Simulation summary

| Compound | System | Functional | Remark | Result |
|---|---|---|---|---|
| Ru(0001) with a (2×2) overlayer of 0.25 ML O in hcp hollow sites | reaction MoCl5 → MoCl4* + Cl*, 1.01 nm² cell, gas at 10 Pa | transition-state theory on r2SCAN+rVV10 | this method missed its lab check on sticking probabilities | Arrhenius activation energy of the reaction from the adsorbed state at 250 °C 0.04 eV; log10 of the pre-exponential factor for the reaction from the adsorbed state in s⁻¹ at 250 °C 12.6; log10 of the first-order rate constant for reaction of the adsorbed species, in s⁻¹, at 250 °C 12.2; log10 of the rate constant of the reverse reaction in s⁻¹ at 250 °C 6.3; decadic logarithm of the reaction probability per incident molecule at 250 °C 0.0 |
| AlN(0001), with NH2 on three in four of the top Al atoms and NH3 on the rest, carrying the product of N-H* + MoO2(acac)2 → N-MoO(OH)(acac)2* | reaction MoO(OH)(acac)2* + H2 → MoHO(OH)(acac)* + Hacac, 1.00 nm² cell, gas at 10 Pa | transition-state theory on rev-vdW-DF2//r2SCAN+rVV10 | not checked against measurements; an unconfirmed saddle; the adsorbed and transition states count from slightly different forms of the surface; the polar slab has an unscreened field; the precursor's own reaction is doubtful; the saddle covers only part of the step; with estimated vibrations | Arrhenius activation energy of the reaction from the adsorbed state at 250 °C 1.02 eV; log10 of the first-order rate constant for reaction of the adsorbed species, in s⁻¹, at 250 °C 2.4 |
| amorphous SiO2 surface with an OH density of 4.1 nm⁻² | reaction [C2H3O2]* + Mo(MeCp)(CO)2(NO) → [C2H3O2]Mo(MeCp)(CO)(NO)* + CO (Mo(MeCp)(CO)2(NO) = dicarbonyl(methylcyclopentadienyl)(nitrosyl)molybdenum) at a full inhibitor layer of acetic acid (bound by AcOH + OH* → C2H3O2* + H2O; 3.4 per nm²), less one molecule per cell,, 1.45 nm² cell, gas at 10 Pa | transition-state theory on ωB97M-V//r2SCAN+rVV10 | not checked against measurements; from a constrained structure, not a true saddle; one patch of a glass that a learned potential made; the slab has a lower form; with estimated vibrations | Arrhenius activation energy of the reaction from the adsorbed state at 250 °C 1.41 eV; log10 of the first-order rate constant for reaction of the adsorbed species, in s⁻¹, at 250 °C -1.1; log10 of the rate constant of the reverse reaction in s⁻¹ at 250 °C 11.6; decadic logarithm of the reaction probability per incident molecule at 250 °C -11.7 |
| bare W(110) | reaction HfCp(OMe)3 → C8H13HfO3* + H* (by C-H scission; HfCp(OMe)3 = (cyclopentadienyl)trimethoxohafnium) at a full inhibitor layer of butanethiol (bound by BuSH → C4H9S* + ½ H2; 6.1 per nm²), less one molecule per cell,, 1.48 nm² cell, gas at 10 Pa | transition-state theory on r2SCAN+rVV10 | not checked against measurements; an unconfirmed saddle; the inhibitors move aside, over an unknown barrier; the reference layer relaxed to a lower form; with estimated vibrations | Arrhenius activation energy of the reaction from the adsorbed state at 250 °C 1.69 eV; log10 of the pre-exponential factor for the reaction from the adsorbed state in s⁻¹ at 250 °C 7.1; log10 of the first-order rate constant for reaction of the adsorbed species, in s⁻¹, at 250 °C -9.2; log10 of the rate constant of the reverse reaction in s⁻¹ at 250 °C 4.2; decadic logarithm of the reaction probability per incident molecule at 250 °C -21.6 |
| pristine (100) surface of TiN | reaction Ru(tmm)(CO)3 → Ru(tmm)(CO)2* + CO* (Ru(tmm)(CO)3 = tricarbonyl(trimethylenemethane)ruthenium) at a full inhibitor layer of diethyl sulfide (bound by Et2S → C2H5S* + C2H5*; 2.2 per nm²), less one molecule per cell,, 1.78 nm² cell, gas at 10 Pa | transition-state theory on r2SCAN+rVV10 | not checked against measurements; from a constrained structure, not a true saddle; with estimated vibrations | Arrhenius activation energy of the reaction from the adsorbed state at 250 °C 0.48 eV; log10 of the pre-exponential factor for the reaction from the adsorbed state in s⁻¹ at 250 °C 13.1; log10 of the first-order rate constant for reaction of the adsorbed species, in s⁻¹, at 250 °C 8.5; log10 of the rate constant of the reverse reaction in s⁻¹ at 250 °C 8.4; base-10 logarithm of the per-site forward rate in s⁻¹ at 250 °C, assuming no reverse reaction 3.9 |
| bare β-Mo2N(001) | reaction Hf(NMe2)4 → C8H23HfN4* + H* (by C-H scission, on the surface's metal atoms; Hf(NMe2)4 = tetrakis(dimethylamido)hafnium), 1.44 nm² cell, gas at 10 Pa | transition-state theory on rev-vdW-DF2//r2SCAN+rVV10 | this method missed its lab check on sticking probabilities; its electronic state is in doubt; r2SCAN+rVV10's magnetism here may be an artefact; the slab has a lower form | Arrhenius activation energy of the reaction from the adsorbed state at 250 °C 0.47 eV; log10 of the first-order rate constant for reaction of the adsorbed species, in s⁻¹, at 250 °C 8.2; log10 of the rate constant of the reverse reaction in s⁻¹ at 250 °C 5.1; decadic logarithm of the reaction probability per incident molecule at 250 °C 0.0 |
| hydroxylated monoclinic ZrO2(-111), with 4.5 bridging OH per nm², carrying the product of O-H* + Ru(cymene)(chd) → O-Ru(cymene)(chd·H)* | reaction Ru(cymene)(chd·H)* + H2 → RuH(cymene)* + chd·H2, 1.33 nm² cell, gas at 10 Pa | transition-state theory on ωB97M-V//r2SCAN+rVV10 | not checked against measurements; a lower path may exist | Arrhenius activation energy of the reaction from the adsorbed state at 250 °C 1.04 eV; log10 of the first-order rate constant for reaction of the adsorbed species, in s⁻¹, at 250 °C 2.6; log10 of the rate constant of the reverse reaction in s⁻¹ at 250 °C 8.0; decadic logarithm of the reaction probability per incident molecule at 250 °C -11.3 |
| clean (110) surface of molybdenum | reaction InCp → In* + C5H5* (InCp = (cyclopentadienyl)indium) at a full inhibitor layer of aniline (bound by aniline → C6H6N* + ½ H2; 2.6 per nm²), less one molecule per cell,, 1.54 nm² cell, gas at 10 Pa | transition-state theory on optB88-vdW//r2SCAN+rVV10 | not checked against measurements; with estimated vibrations | Arrhenius activation energy of the reaction from the adsorbed state at 250 °C 0.61 eV; log10 of the first-order rate constant for reaction of the adsorbed species, in s⁻¹, at 250 °C 7.3; log10 of the rate constant of the reverse reaction in s⁻¹ at 250 °C 9.1; base-10 logarithm of the per-site forward rate in s⁻¹ at 250 °C, assuming no reverse reaction 4.2 |
| hydroxylated (-111) surface of monoclinic HfO2 with terminal and bridging OH coverages of 2.3 and 2.3 nm⁻², respectively | reaction O-[C3H9Si]* + MoO2Cl2 → O-MoOCl2(O[C3H9Si])* at a full inhibitor layer of (dimethylamino)trimethylsilane (bound by SiMe3(NMe2) + H* → SiC3H9* + C2H7N; 3.1 per nm²), less one molecule per cell,, 1.31 nm² cell, gas at 10 Pa | transition-state theory on HSE06-D3(BJ)//r2SCAN+rVV10 | not checked against measurements; a higher saddle may lie on the way; the reference layer relaxed to a lower form; with estimated vibrations | Arrhenius activation energy of the reaction from the adsorbed state at 400 °C 0.93 eV; log10 of the first-order rate constant for reaction of the adsorbed species, in s⁻¹, at 400 °C 6.3; log10 of the rate constant of the reverse reaction in s⁻¹ at 400 °C 6.7; base-10 logarithm of the per-site forward rate in s⁻¹ at 400 °C, assuming no reverse reaction 4.2 |
| pristine (100) surface of TiC | reaction [C4H9S]* + Hf(NMe2)4 → NMe2* + [C4H9S]Hf(NMe2)3 (Hf(NMe2)4 = tetrakis(dimethylamido)hafnium) at a full inhibitor layer of butanethiol (bound by BuSH → C4H9S* + H*; 2.5 per nm²), 1.21 nm² cell, gas at 10 Pa | transition-state theory on r2SCAN+rVV10 | not checked against measurements; from a constrained structure, not a true saddle; the true top may be higher; with estimated vibrations | Arrhenius activation energy of the reaction from the adsorbed state at 250 °C 1.20 eV; log10 of the pre-exponential factor for the reaction from the adsorbed state in s⁻¹ at 250 °C 9.7; log10 of the first-order rate constant for reaction of the adsorbed species, in s⁻¹, at 250 °C -1.8; decadic logarithm of the reaction probability per incident molecule at 250 °C -13.2 |
| amorphous MoO3 with 4.1 × 10¹⁴ OH/cm² (model of Mo native oxide) | reaction [C2H5O]* + HfCl4 → Cl* + [C2H5O]HfCl3 at a full inhibitor layer of ethanol (bound by EtOH + OH* → C2H5O* + H2O; 3.4 per nm²), 1.46 nm² cell, gas at 10 Pa | transition-state theory on r2SCAN+rVV10 | not checked against measurements; from a constrained structure, not a true saddle; one patch of a glass that a learned potential made; with estimated vibrations | Arrhenius activation energy of the reaction from the adsorbed state at 250 °C 1.14 eV; log10 of the pre-exponential factor for the reaction from the adsorbed state in s⁻¹ at 250 °C 13.1; log10 of the first-order rate constant for reaction of the adsorbed species, in s⁻¹, at 250 °C 2.1; log10 of the rate constant of the reverse reaction in s⁻¹ at 250 °C 9.6; decadic logarithm of the reaction probability per incident molecule at 250 °C -0.1 |
| bare cubic TaN(100), distorted | reaction HfCl4 → HfCl4* (between the inhibitors) at a full inhibitor layer of 3-hexyne (bound by hexyne → C6H9* + ½ H2; 3.2 per nm²), less one molecule per cell,, 1.54 nm² cell, gas at 10 Pa | transition-state theory on rev-vdW-DF2//r2SCAN+rVV10 | not checked against measurements; from a constrained structure, not a true saddle; its electronic state is in doubt; the ideal slab's distortion is peculiar to this cell; the top may be a constrained point on the way into the layer; with estimated vibrations | Arrhenius activation energy of the reaction from the adsorbed state at 250 °C 0.75 eV; log10 of the first-order rate constant for reaction of the adsorbed species, in s⁻¹, at 250 °C 6.3; log10 of the rate constant of the reverse reaction in s⁻¹ at 250 °C -12.7; decadic logarithm of the reaction probability per incident molecule at 250 °C -3.7 |
| amorphous InGaZnO4 surface with an OH density of 6.9 nm⁻² | reaction O-H* + Hf(NEtMe)4 → O-Hf(NEtMe)3* + HNEtMe (Hf(NEtMe)4 = tetrakis(ethylmethylamido)hafnium), 2.33 nm² cell, gas at 10 Pa | transition-state theory on r2SCAN+rVV10 | this method missed its lab check on sticking probabilities; includes a rearrangement of the surface; one patch of a glass that a learned potential made; other bonds change too; the adsorbed molecule has a nearly broken bond; the slab has a lower form | Arrhenius activation energy of the reaction from the adsorbed state at 250 °C 0.03 eV; log10 of the pre-exponential factor for the reaction from the adsorbed state in s⁻¹ at 250 °C 12.8; log10 of the first-order rate constant for reaction of the adsorbed species, in s⁻¹, at 250 °C 12.5 |
| amorphous Si3N4 slab terminated by F (4.3 per nm²) and NH (4.3 per nm²) | reaction N-H* + RuCp2 → N-Ru(C5H5)* + CpH (RuCp2 = bis(cyclopentadienyl)ruthenium), 1.16 nm² cell, gas at 10 Pa | transition-state theory on ωB97M-V//r2SCAN+rVV10 | r2SCAN+rVV10 missed its lab check on sticking probabilities; a higher saddle may lie on the way; its edge-sharing tetrahedra may be unusually reactive; one patch of a glass that a learned potential made; the slab has a lower form | Arrhenius activation energy of the reaction from the adsorbed state at 250 °C 2.73 eV; log10 of the first-order rate constant for reaction of the adsorbed species, in s⁻¹, at 250 °C -13.5; log10 of the rate constant of the reverse reaction in s⁻¹ at 250 °C 3.9; base-10 logarithm of the per-site forward rate in s⁻¹ at 250 °C, assuming no reverse reaction -19.6 |
| bare Cu(100) | reaction Hf(NEtMe)4 → C12H31HfN4* + H* (by C-H scission; Hf(NEtMe)4 = tetrakis(ethylmethylamido)hafnium), 1.01 nm² cell, gas at 10 Pa | transition-state theory on rev-vdW-DF2//r2SCAN+rVV10 | this method missed its lab check on sticking probabilities; crowded by its periodic images | Arrhenius activation energy of the reaction from the adsorbed state at 250 °C 0.84 eV; log10 of the first-order rate constant for reaction of the adsorbed species, in s⁻¹, at 250 °C 5.5; log10 of the rate constant of the reverse reaction in s⁻¹ at 250 °C 6.7; decadic logarithm of the reaction probability per incident molecule at 250 °C -2.8 |
| hydroxylated rutile SnO2 (110) slab with 4.7 terminal OH/nm² and 4.7 bridging OH/nm² | reaction O-H* + Ru(dmbd)(CO)3 → O-Ru(CO)3(dmbd·H)* (Ru(dmbd)(CO)3 = tricarbonyl(2,3-dimethylbutadiene)ruthenium), 1.29 nm² cell, gas at 10 Pa | transition-state theory on rev-vdW-DF2//r2SCAN+rVV10 | this method missed its lab check on sticking probabilities; other bonds change too; sensitive to the slab's thickness; the saddle may be that of another motion; with estimated vibrations | Arrhenius activation energy of the reaction from the adsorbed state at 250 °C 1.18 eV; log10 of the first-order rate constant for reaction of the adsorbed species, in s⁻¹, at 250 °C 0.5; log10 of the rate constant of the reverse reaction in s⁻¹ at 250 °C 4.7; base-10 logarithm of the per-site forward rate in s⁻¹ at 250 °C, assuming no reverse reaction -8.9 |
| amorphous TiO2 with 4.1 OH per nm² after the reaction O-H* + Ru(C6H6)(chd) → O-Ru(C6H6)(chd·H)* | reaction Ru(C6H6)(chd·H)* + H2 → RuH(C6H6)* + chd·H2, 1.46 nm² cell, gas at 10 Pa | transition-state theory on optB88-vdW//r2SCAN+rVV10 | not checked against measurements; a lower path may exist; one patch of a glass that a learned potential made | Arrhenius activation energy of the reaction from the adsorbed state at 250 °C 1.07 eV; log10 of the first-order rate constant for reaction of the adsorbed species, in s⁻¹, at 250 °C 2.7; log10 of the rate constant of the reverse reaction in s⁻¹ at 250 °C 9.2; decadic logarithm of the reaction probability per incident molecule at 250 °C -9.9 |
| Si(100) (2×1) reconstructed surface with every dimer atom capped by one H | reaction C4H10O3P* + H2O → BuPO3H2 + OH* at a full inhibitor layer of butylphosphonic acid (bound by BuPO3H2 + H* → PC4H10O3* + H2; 5.1 per nm²), 1.18 nm² cell, gas at 10 Pa | transition-state theory on optB88-vdW//r2SCAN+rVV10 | r2SCAN+rVV10 missed its lab check on layers' densities and losses | Arrhenius activation energy of the reaction from the adsorbed state at 250 °C 0.92 eV; log10 of the first-order rate constant for reaction of the adsorbed species, in s⁻¹, at 250 °C 3.1; log10 of the rate constant of the reverse reaction in s⁻¹ at 250 °C 0.4; Arrhenius activation energy of the gaseous product's desorption step, 250 °C 1.39 eV; log10 of the desorption rate constant of the gaseous product in s⁻¹ at 250 °C 7.4; decadic logarithm of the reaction probability per incident molecule at 250 °C -9.9 |
| amorphous Al2O3 with 7.2 OH per nm² | reaction O-H* + MoO2(acac)2 → O-MoO2(acac)* + Hacac (MoO2(acac)2 = bis(acetylacetonato)dioxomolybdenum) at a full inhibitor layer of acetic acid (bound by AcOH + OH* → C2H3O2* + H2O; 5.4 per nm²), less one molecule per cell,, 1.11 nm² cell, gas at 10 Pa | transition-state theory on ωB97M-V//r2SCAN+rVV10 | not checked against measurements; one patch of a glass that a learned potential made; the inhibitors move aside, over an unknown barrier; the reference layer relaxed to a lower form; the slab has a lower form; with estimated vibrations | Arrhenius activation energy of the reaction from the adsorbed state at 250 °C 2.44 eV; log10 of the first-order rate constant for reaction of the adsorbed species, in s⁻¹, at 250 °C -13.4; log10 of the rate constant of the reverse reaction in s⁻¹ at 250 °C 7.7; decadic logarithm of the reaction probability per incident molecule at 250 °C -19.9 |
| amorphous WO3 with 4.1 OH/nm² (model of the native oxide on W) | reaction O-H* + MoO2Cl2 → O-MoO2Cl* + HCl at a full inhibitor layer of butylphosphonic acid (bound by BuPO3H2 + OH* → PC4H10O3* + H2O; 1.4 per nm²), 1.46 nm² cell, gas at 10 Pa | transition-state theory on optB88-vdW//r2SCAN+rVV10 | not checked against measurements; an unconfirmed saddle; one patch of a glass that a learned potential made; with estimated vibrations | Arrhenius activation energy of the reaction from the adsorbed state at 400 °C 0.42 eV; log10 of the first-order rate constant for reaction of the adsorbed species, in s⁻¹, at 400 °C 10.1; log10 of the rate constant of the reverse reaction in s⁻¹ at 400 °C 10.8; decadic logarithm of the reaction probability per incident molecule at 400 °C -2.7 |
| wurtzite CoO(0001) with 5.7 bridging OH per nm² (a model of cobalt's native oxide) | reaction O-H* + MoO2Cl2 → O-MoO2Cl* + HCl at a full inhibitor layer of 3-hexyne (bound by hexyne + H* → C6H11*; 2.8 per nm²), less one molecule per cell,, 1.40 nm² cell, gas at 10 Pa | transition-state theory on HSE06-D3(BJ)//r2SCAN+rVV10 | not checked against measurements; with estimated vibrations | Arrhenius activation energy of the reaction from the adsorbed state at 400 °C 0.79 eV; log10 of the first-order rate constant for reaction of the adsorbed species, in s⁻¹, at 400 °C 6.5; decadic logarithm of the reaction probability per incident molecule at 400 °C 0.0 |
| bare Co(0001) | reaction CoCp2 → C10H9Co* + H* (by C-H scission; CoCp2 = bis(cyclopentadienyl)cobalt) at a full inhibitor layer of aniline (bound by aniline → C6H6N* + ½ H2; 2.0 per nm²), less one molecule per cell,, 1.47 nm² cell, gas at 10 Pa | transition-state theory on r2SCAN+rVV10 | not checked against measurements; an unconfirmed saddle; with estimated vibrations | Arrhenius activation energy of the reaction from the adsorbed state at 250 °C 0.25 eV; decadic logarithm of the reaction probability per incident molecule at 250 °C 0.0 |
| clean (111) surface of platinum | reaction [C4H9O3P]H* + HfCl4 → [C4H9O3P]HfCl3* + HCl at a full inhibitor layer of butylphosphonic acid (bound by BuPO3H2 → PC4H10O3* + ½ H2; 4.8 per nm²), 1.67 nm² cell, gas at 10 Pa | transition-state theory on rev-vdW-DF2//r2SCAN+rVV10 | not checked against measurements; from a constrained structure, not a true saddle; with estimated vibrations | Arrhenius activation energy of the reaction from the adsorbed state at 250 °C 0.71 eV; log10 of the first-order rate constant for reaction of the adsorbed species, in s⁻¹, at 250 °C 6.3; decadic logarithm of the reaction probability per incident molecule at 250 °C -4.6 |
| clean CoSi2(111) terminated by a Si-Co-Si trilayer | reaction [C4H9S]* + HfCl4 → Cl* + [C4H9S]HfCl3 at a full inhibitor layer of butanethiol (bound by BuSH → C4H9S* + H*; 3.6 per nm²), less one molecule per cell,, 1.10 nm² cell, gas at 10 Pa | transition-state theory on rev-vdW-DF2//r2SCAN+rVV10 | not checked against measurements; with estimated vibrations | Arrhenius activation energy of the reaction from the adsorbed state at 250 °C 0.48 eV; log10 of the first-order rate constant for reaction of the adsorbed species, in s⁻¹, at 250 °C 8.0; log10 of the rate constant of the reverse reaction in s⁻¹ at 250 °C 11.9; Arrhenius activation energy of the gaseous product's desorption step, 250 °C 1.21 eV; log10 of the desorption rate constant of the gaseous product in s⁻¹ at 250 °C 7.4; decadic logarithm of the reaction probability per incident molecule at 250 °C -8.6 |
| clean (111) surface of rhodium | reaction SiMe3(NMe2) → C5H14NSi* + H* (by C-H scission; SiMe3(NMe2) = (dimethylamino)trimethylsilane), 0.99 nm² cell, gas at 10 Pa | transition-state theory on rev-vdW-DF2//r2SCAN+rVV10 | this method missed its lab check on sticking probabilities; its electronic state is in doubt; r2SCAN+rVV10's magnetism here may be an artefact; with estimated vibrations | Arrhenius activation energy of the reaction from the adsorbed state at 250 °C 0.29 eV; log10 of the first-order rate constant for reaction of the adsorbed species, in s⁻¹, at 250 °C 9.6; log10 of the rate constant of the reverse reaction in s⁻¹ at 250 °C 4.9; decadic logarithm of the reaction probability per incident molecule at 250 °C 0.0 |
| Cu2O(100) with 5.6 bridging OH/nm² (model of native copper oxide) | reaction Ru(cymene)(chd) → C16H21Ru* + H* (by C-H scission, and then H2O leaves to the gas, taking the surface's OH with it; Ru(cymene)(chd) = (1,3-cyclohexadiene)(p-cymene)ruthenium), 1.43 nm² cell, gas at 10 Pa | transition-state theory on rev-vdW-DF2//r2SCAN+rVV10 | this method missed its lab check on sticking probabilities; a lower path may exist; crowded by its periodic images | Arrhenius activation energy of the reaction from the adsorbed state at 250 °C 1.38 eV; log10 of the first-order rate constant for reaction of the adsorbed species, in s⁻¹, at 250 °C -0.8 |